Simulation summary

formula & theory & interface energy [J/m2] \\
\hline
CaSi deposited on InGaP2(110) & r2SCAN & -0.60 \\
YSb on AlGaN2(000-1) & r2SCAN & 0.94 \\
Cr3Ge deposited on H-terminated diamond(111) & r2SCAN & 0.66 \\
RhPb deposited on GaN(000-1) & r2SCAN & 1.72 \\
ScGa deposited on AlN(000-1) & r2SCAN & 1.64 \\
TaPt2 on GaN(000-1) & r2SCAN & 1.93 \\
ErAu deposited on ZnSe(110) & r2SCAN & -0.78 \\
Sc3In deposited on 6H-SiC(000-1) & r2SCAN & 0.32 \\
ZrW2 deposited on AlSb(001) & r2SCAN & 0.70 \\
Ba deposited on Ge(110) & r2SCAN & -1.33 \\
MgB2 deposited on GaN(000-1) & r2SCAN & 0.93 \\
Ni4B3 deposited on Cd2SeTe(001) & r2SCAN & 1.53 \\